Simulation summary

Q: What does PBEsol give for the band of the bend of OH bonded to Si (one mode per cell) at the reacting site after the step O-H* + MoO2Cl2 → O-MoO2Cl* + HCl on fully passivated Si(100)-2×1 with one OH on each dimer atom along one side of the row and one H on each along the other (supercell cross-section 1.2 nm²) (remark: the product may have lower forms)?
A: The harmonic frequency is 856 cm-1.

Q: What does PBEsol give for the band of the twist of NH2 bonded to Hf and Si (mixed with the wag of NH2 bonded to Hf and Si; 2 modes per cell) at the reacting site before the step N-HfCl3* + NH3 → N-HfCl2(NH2)* + HCl (earlier: HfCl4 binds at N-H and loses Cl as HCl) on β-Si3N4(0001) with NH2 and NH coverages of 6.0 and 6.0 nm⁻² (supercell cross-section 1.5 nm²) (remark: such values missed their lab check in r2SCAN+rVV10)?
A: The intensity-weighted band centre (harmonic) is 945 cm-1.

Q: What does r2SCAN+rVV10 give for the band of the umbrella of SiH3 bonded to O (one mode per cell) at the reacting site before the step O-SiH3* + H2O → O-SiH2(OH)* + H2 (earlier: SiH3(NiPr2) binds at O-H and loses NiPr2 as HNiPr2) on α-cristobalite SiO2(101) with 4.9 single silanols per nm² (1.6 nm² cell) (remark: such values missed their lab check in r2SCAN+rVV10)?
A: The harmonic frequency is 996 cm-1 and the harmonic freq. (deuterated, H → D) is 773 cm-1.

Task: estimate the ωB97X-D3(BJ) result for gaseous SiOFBr⁻ (doublet, anion of: bromofluorooxosilicon).
Answer: harmonic normal-mode frequency no. 1 of 6 counted from the lowest 181 cm-1, harmonic normal-mode frequency no. 2 of 6 counted from the lowest 201 cm-1, harmonic normal-mode frequency no. 3 of 6 counted from the lowest 350 cm-1, harmonic normal-mode frequency no. 4 of 6 counted from the lowest 377 cm-1, harmonic normal-mode frequency no. 5 of 6 counted from the lowest 751 cm-1 and harmonic normal-mode frequency no. 6 of 6 counted from the lowest 1148 cm-1

Task: estimate the PBEsol at r2SCAN's lattice result for a pair made of antisite C on the Si sublattice and Cl incorporated on the C sublattice (C_Si–Cl_C) in 4H-SiC (4H polytype, charge +3, Cs symmetry, local vibrational mode: the highest of 4) (remark: may lie within the host's longitudinal optical band).
Answer: harmonic vibrational frequency 1024 cm-1

Q: What does r2SCAN+rVV10 give for the band of the bend of OH bonded to two Al (the 3rd highest in wavenumber of 3 such; one mode per cell) at the reacting site before the step O-H* + HfI4 → O-HfI3* + HI on hydroxylated α-Al2O3(0001) with a bridging OH density of 15.3 nm⁻² (supercell cross-section 1.4 nm²) (remark: such values missed their lab check in r2SCAN+rVV10; less sure, as it couples to atoms that were held)?
A: The harmonic frequency is 755 cm-1 and the harmonic freq. (deuterated, H → D) is 604 cm-1.

Q: What does ωB97X-D3(BJ) give for gaseous WOI2⁺ (doublet, cation of: diiodooxotungsten)?
A: The harmonic normal-mode frequency no. 1 of 6 counted from the lowest is 43 cm-1, the harmonic normal-mode frequency no. 2 of 6 counted from the lowest is 96 cm-1, the harmonic normal-mode frequency no. 3 of 6 counted from the lowest is 207 cm-1, the harmonic normal-mode frequency no. 4 of 6 counted from the lowest is 242 cm-1, the harmonic normal-mode frequency no. 5 of 6 counted from the lowest is 317 cm-1 and the harmonic normal-mode frequency no. 6 of 6 counted from the lowest is 1125 cm-1.

Q: What does PBEsol give for the band of the O-H stretch of OH bonded to two Ta (the lower in wavenumber of 2 such; one mode per cell) on amorphous Ta2O5 slab bearing 4.7 OH per square nanometer of surface (supercell cross-section 1.3 nm²) (remark: such values missed their lab check in r2SCAN+rVV10; one small patch, and a learned potential made the glass)?
A: The harmonic frequency is 3615 cm-1.

Task: estimate the RPBE at r2SCAN's lattice result for a pair made of C incorporated on the O sublattice and C incorporated on the O sublattice (C_O–C_O) in m-HfO2 (charge -2, at a 4-fold site of O and a 3-fold site of O, C1 symmetry, local vibrational mode: the 2nd highest of 2) (remark: its lab check passed, but had no case like this; may lie within the host's longitudinal optical band).
Answer: harmonic vibrational frequency 820 cm-1

Q: What does r2SCAN give for a pair made of Mn incorporated on the Ga sublattice and an interstitial H atom (Mn_Ga–H_i) in wurtzite GaN [P63mc, #186] (charge 0, C3v symmetry, local vibrational mode: the 3rd highest of 3, mostly of atoms other than the defect's H, in a phonon gap) (remark: its lab check passed, but had no case like this)?
A: The harmonic vibrational frequency is 496 cm-1, the harmonic frequency with the defect's H replaced by D is 486 cm-1 and the ν̃_harm (¹⁴N → ¹⁵N at an N 1.02 Å from the defect H) is 485 cm-1.